tetragonal Ba₂Zn₃Ga₄Sn [P4̄m2, tetragonal] by r2SCAN => plasma frequency 4.46 eV, r.m.s. Fermi speed 6.59 ×10⁵ m/s, interconnect figure of merit ρλ 17.6 ×10⁻¹⁶ Ω m², ħω_p,min 2.80 eV, max. plasma freq. 5.09 eV, resistivity scaling figure of merit ρλ for the best axis 13.9 ×10⁻¹⁶ Ω m²
tetragonal La₂Cu₃GaSn₄ [P4̄m2, tetragonal] by r2SCAN => 5p-projected electron count per Sn site in the occupied bands 2.9, centre of gravity of the occupied Sn 5p states with respect to the Fermi energy -3.22 eV
cubic Cs₂MnGeBr₆ [Fm3̄m, cubic] by r2SCAN+U+rVV10 => E_form -1.42 eV per atom
orthorhombic AgIn₃Bi₂ [Cmcm, orthorhombic] by r2SCAN+rVV10 => perceptual lightness L* 90, CIELAB a* 0.00, CIELAB b* -1, colour coordinate C* (CIELAB) 1
HfMo7 [Im-3m] by r2SCAN => hafnium 5d density of states at the Fermi energy per eV per hafnium atom 0.21, molybdenum 4d density of states at the Fermi energy per eV per molybdenum atom 0.42
triclinic C₁₇H₁₇N₃O₃ [P1̄, triclinic] by r2SCAN+rVV10 => theoretical smallest direct band-gap energy E_g,dir 3.09 eV
tetragonal YPtSn₃ [I4mm, tetragonal], Mössbauer signal from 119Sn nuclei by r2SCAN => mean isomer shift δ with respect to CaSnO₃ or SnO₂ 2.05 mm/s
tetragonal YPdSn₂ [P4/nmm, tetragonal] by r2SCAN => shear modulus μ 28.6 GPa, modulus of elasticity in tension 77.4 GPa, negative ratio of transverse to axial strain 0.35, ρ 7.67 g/cc, hydrostatic bulk modulus 84.9 GPa, universal anisotropy factor A_U 1.5
tetragonal Ni₉InGa₂ [P4/mmm, tetragonal] by r2SCAN => stiffness coefficient c11 256 GPa, stiffness coefficient c12 159 GPa, stiffness coefficient c13 161 GPa, stiffness coefficient c33 252 GPa, stiffness coefficient c44 122 GPa, stiffness coefficient c66 124 GPa
monoclinic La₄AuAsSe₂ [P2/m, monoclinic] by r2SCAN+rVV10 => interband contribution to ε_2 at 3 eV 5.8, interband contribution to ε_2 at 5 eV 6.9
hexagonal Y₃Mg₃Rh₂Ir [P6̄2m, hexagonal] by r2SCAN => volume per atom 20.6 Å^3/atom
NiAu3Zn6 [P21/m] by r2SCAN => Ni–Zn nearest-neighbor distance 2.50 Å, nearest-neighbour spacing d(Zn–Zn) 2.54 Å, Au–Zn nearest-neighbor distance 2.62 Å
monoclinic Nb₂Se₂S [P2₁/m, monoclinic] by r2SCAN => S-site V_zz 2.16 ×10²¹ V/m², electric field gradient asymmetry η at the sulfur nucleus 0.39, magnitude of e²qQ/h at the S site 3.62 MHz, highest ν_NQR(S) 1.86 MHz
tetragonal Mn₂TaAl [P4/mmm, tetragonal] by r2SCAN => interband contribution to ε_2 at 0.5 eV 36, interband contribution to ε_2 at 0.75 eV 35, interband contribution to ε_2 at 1 eV 35, interband contribution to ε_2 at 1.25 eV 27, interband contribution to ε_2 at 1.5 eV 22, interband contribution to ε_2 at 2 eV 18
tetragonal Co₃Ni₁₂Ir [P4/mmm, tetragonal] by r2SCAN => maximum ρλ over the transport axes 9.14 ×10⁻¹⁶ Ω m², current spin polarisation P 49 %
monoclinic C₆H₆AgLiN₄ [P2₁/c, monoclinic] by r2SCAN+rVV10 => Li-site V_zz 0.088 ×10²¹ V/m², electric field gradient asymmetry η at the lithium nucleus 0.44, magnitude of e²qQ/h at the Li site 0.085 MHz, highest ν_NQR(Li) 0.044 MHz, Ag-site V_zz -33.5 ×10²¹ V/m², electric field gradient asymmetry η at the silver nucleus 0.11
ErNiB4 [I4/mmm] by r2SCAN => erbium 5d density of states at the Fermi energy per eV per erbium atom 0.40, nickel 3d density of states at the Fermi energy per eV per nickel atom 0.61, boron 2p density of states at the Fermi energy per eV per boron atom 0.13
HfTaCo4 [F-43m] by r2SCAN => Hf-site V_zz 0.00 ×10²¹ V/m², Ta-site V_zz 0.00 ×10²¹ V/m², Co-site V_zz -3.88 ×10²¹ V/m², electric field gradient asymmetry η at the cobalt nucleus 0.00, magnitude of e²qQ/h at the Co site 39.4 MHz, highest ν_NQR(Co) 8.45 MHz
tetragonal Zr₄Ru₅Ga [P4/mmm, tetragonal] by r2SCAN => volume per atom 16.6 Å^3/atom
cubic PaC [Fm3̄m, cubic] by r2SCAN => average Bader charge of Pa 1.93 e, average Bader charge of C -1.93 e
tetragonal FeNi₁₅Al₄ [P4/mmm, tetragonal] by r2SCAN => site-resolved magnetic moment (Fe) 3.20 μ_B
orthorhombic PdTe₂ [Cmc2₁, orthorhombic] by r2SCAN+rVV10 => reflectivity for light of wavelength 450 nm 68 %, reflectivity for light of wavelength 550 nm 69 %, reflectivity for light of wavelength 633 nm 66 %, reflectivity for light of wavelength 650 nm 66 %
orthorhombic YNiAl₃ [Pnma, orthorhombic] by r2SCAN => perceptual lightness L* 75, CIELAB a* 4, CIELAB b* -3, colour coordinate C* (CIELAB) 5
Mg3In2S6 [P3m1] by r2SCAN+rVV10 => effective mass of electrons 0.31 m0
tetragonal Sr₂RhIr₃Si₄ [P4̄m2, tetragonal] by r2SCAN => spectral width of the hyperbolic regime 0.00 eV, average interband ε₂ between 800 and 2500 nm 41
trigonal InSnAsSe [P3m1, trigonal] by r2SCAN+rVV10 => density of states effective mass for electrons 0.15 m0, conduction band effective density of states N_c at room temperature 1.5e+18 cm⁻³, energy of the next conduction band above the lowest one 1.19 eV, effective mass (holes) 0.22 m0, valence-band density-of-states effective mass 0.90 m0, effective valence band density of states (300 K) 2.2e+19 cm⁻³
La8Bi3Te4Se [R-3m] by r2SCAN+rVV10 => maximum ρλ over the transport axes 29.3 ×10⁻¹⁶ Ω m²
C7H4O2SZn [C2/c] by r2SCAN+rVV10 => stiffness coefficient c11 30.0 GPa, stiffness coefficient c12 5.6 GPa, stiffness coefficient c13 6.8 GPa, stiffness coefficient c22 16.5 GPa, stiffness coefficient c23 3.3 GPa, stiffness coefficient c33 26.2 GPa
monoclinic C₁₂H₁₀B₂N₂O₂ [P2₁/c, monoclinic] by r2SCAN+rVV10 => effective mass of electrons along the crystallographic b axis 1.5 m0, electron eff. mass (6° off the (100) normal) 10 m0, effective electron mass at 6° to the c direction 15 m0
rhombohedral Na₃Ba(NO₃)₄ [R32, rhombohedral] by r2SCAN => magnetization 0.043 T, spin polarization at the Fermi level 100 %
HfTi2S6 [P-31m] by r2SCAN+rVV10 => in-plane (ab) hole effective mass 1.1 m0, hole effective mass along c 0.29 m0
orthorhombic Zr₂Au₄Al₃ [Cmce, orthorhombic] by r2SCAN => net magnetic moment μ 0.08 Bohr magnetons per atom